excess fluorine atom in a-Ti$_{47}$N$_{33}$O$_{20}$, averaged over amorphous models, bottleneck saddle of the minimum-barrier percolation path | DFT-r2SCAN (remark: a learned potential made the glass) | r$_{min}$ from F to the host 1.96 Å | number of nearest neighbors of F 3.7